Computed values

ordered Sn₁.₅Ge₁.₅N₄ (R3̄m), +2.25% (0001) biaxial strain, out-of-plane dimension fixed
functional: SevenNet-0 (machine-learned potential)
elastic strain energy: 14.53 meV atom⁻¹
mean in-plane stress σ∥ (positive = tensile): 8.135 GPa